Calculated properties

ordered Ge0.75Si0.25 (space group No. 187), -3% strain applied along the [0001] axis; r2SCAN; lowest optical phonon at the zone centre (negative if imaginary): 49.30 cm⁻¹
aluminium nitride, -0.75% strain applied along the [11-20] axis; GLLB-SC; calculated band gap: 6.5 eV [experimental value: unstrained AlN (wurtzite, P63mc): band gap 6.2 eV (300 K, direct)]
hexagonal GST-225, +1% strain applied along the [11-20] axis; rev-vdW-DF2; energy relative to the unstrained cell: 0.558 meV/atom; uniaxial stress, positive in tension: 0.616 GPa
AlAs2GdO6 (space group No. 146), at 7.5 gigapascals; PBEsol; net magnetic moment: 0.7 μB per atom